Computed values

monoclinic CuYSe2 (No. 12), temp. 300 K by r2SCAN meta-GGA => median velocity of phonons carrying heat along the best-conducting direction 1.8 km s⁻¹, median phonon lifetime (heat-carrying modes, κ_max direction) 13 ps
monoclinic TaS3 (No. 11), temp. 300 K by r2SCAN+rVV10 => median velocity of phonons carrying heat along the best-conducting direction 2.5 km s⁻¹, median phonon lifetime (heat-carrying modes, κ_max direction) 29 ps
orthorhombic ZrMnBa2Se5 (No. 36), temp. 300 K by r2SCAN+rVV10 => median group velocity vg of the heat carriers in the most thermally resistive direction 1.4 km s⁻¹, median heat-carrier lifetime in the least thermally conductive direction 17 ps
RbTmO2 (R-3m), at 300 K by r2SCAN meta-GGA => median group velocity vg of the heat carriers in the most thermally resistive direction 1.6 km s⁻¹, median heat-carrier lifetime in the least thermally conductive direction 12 ps